Compound; Space group; Theory; Density of states within about 0.2 eV of the Fermi level [states/eV per atom]; Spin polarisation near the Fermi level [%]; Largest spin moment on one atom [μB]
SrGdAu2Ga2; P-3m1; v2-sregTM; 0.567; -14.88; 6.850